compound; symmetry; system; theory; remark; result
Cu; Fm-3m; Mn-H pair (Mn on Cu's site and interstitial H), 108-site supercell; RPBE on rescaled r2SCAN geometries; not checked against measurements; binding energy (of the most stable configuration found, positive if they attract) 0.044 eV
Al; Fm-3m; Si-H pair (Si on Al's site and interstitial H), 108-site supercell, 3.26 Å apart, sharing 2 host neighbours, H beside 4 Al; PBEsol on rescaled r2SCAN geometries; "not checked against measurements; takes r2SCAN's k-mesh correction, which is too large for this functional"; binding energy (positive if they attract) -0.013 eV